Computed values

monoclinic C2HO2Cl3 (P21/c) | r²SCAN+rVV10 | E_f: -0.68 eV per atom
monoclinic FeLi3H7 (Cm) | DFT (r2SCAN) | E_f: -0.26 eV per atom
tetragonal Ru2CoCr (P4/mmm) | DFT (r2SCAN) | E_f: 0.13 eV per atom
orthorhombic Y5As4S (Immm) | DFT (r2SCAN) | E_f: -1.94 eV per atom
ZrAg3 (Pmmn) | DFT (r2SCAN) | E_f: -0.03 eV per atom
tetragonal Rh4ScLa2As3 (P-4m2) | DFT (r2SCAN) | E_f: -1.11 eV per atom
tetragonal Al4Pd3Ru (P4/mmm) | DFT (r2SCAN) | E_f: -0.89 eV per atom
orthorhombic USCl9 (P212121) | r²SCAN+rVV10 | E_f: -1.28 eV per atom
orthorhombic Mg6CaBa (Amm2) | DFT (r2SCAN) | E_f: 0.02 eV per atom
Ca3Ni8Ga (R3m) | DFT (r2SCAN) | E_f: -0.14 eV per atom
C28H36N12 (P-1) | r²SCAN+rVV10 | E_f: 0.04 eV per atom
tetragonal Sc5NSe4 (I4/m) | DFT (r2SCAN) | E_f: -1.80 eV per atom
tetragonal Zn12Ti (I4/mmm) | DFT (r2SCAN) | E_f: -0.07 eV per atom
La2Rh3PtAs4 (P-4m2) | DFT (r2SCAN) | E_f: -1.05 eV per atom
triclinic C21H16N2 (P-1) | r²SCAN+rVV10 | E_f: 0.04 eV per atom
Cs3EuF6 (R-3m) | DFT (r2SCAN) | E_f: -3.34 eV per atom
monoclinic AuPd6Ni2 (C2/m) | DFT (r2SCAN) | E_f: -0.03 eV per atom
tetragonal Rh4MgY2Ge3 (P-4m2) | DFT (r2SCAN) | E_f: -0.88 eV per atom
triclinic RuCoF6 (P1) | r²SCAN+U | E_f: -2.13 eV per atom
rhombohedral PaPbBr6 (R-3) | r²SCAN+rVV10 | E_f: -1.43 eV per atom
orthorhombic SnRh6Ti5 (Immm) | DFT (r2SCAN) | E_f: -0.78 eV per atom
tetragonal GdCsS4 (P4/nbm) | r²SCAN+rVV10 | E_f: -1.46 eV per atom
rhombohedral W2NbSe2S4 (R3m) | r²SCAN+rVV10 | E_f: -0.89 eV per atom
SnTa(PO4)3 (R3c) | DFT (r2SCAN) | E_f: -2.48 eV per atom
orthorhombic GaSr (Cmcm) | DFT (r2SCAN) | E_f: -0.48 eV per atom
tetragonal Pd3ScBa2As4 (P-4m2) | DFT (r2SCAN) | E_f: -1.02 eV per atom
orthorhombic PaLiKSe3 (Cmcm) | r²SCAN+rVV10 | E_f: -1.61 eV per atom
tetragonal RuFe4Ta5 (P4/mmm) | DFT (r2SCAN) | E_f: -0.13 eV per atom
rhombohedral Ag2Pt3 (R-3m) | DFT (r2SCAN) | E_f: -0.04 eV per atom
orthorhombic Mo3V5 (Cmmm) | DFT (r2SCAN) | E_f: -0.09 eV per atom
tetragonal NiMgAs (P4/nmm) | DFT (r2SCAN) | E_f: -0.52 eV per atom
monoclinic CoTh2 (C2/m) | DFT (r2SCAN) | E_f: -0.14 eV per atom